HSE06 run on Ni2GeO4 [Fd-3m], Li substituting for Ge, 1 in 4 finished: calculated largest energy gap near the Fermi level = 1.735 eV, calculated E_LUMO − E_HOMO = 0.000 eV, M_tot per cell = 13 Bohr magnetons, maximum atom-resolved spin moment = 1.697 Bohr magnetons
PBEsol run on CuPtBiS3 [P212121], Cd substituting for Cu, 25% Cd finished: calculated largest energy gap near the Fermi level = 0.450 eV, calculated E_LUMO − E_HOMO = 0.000 eV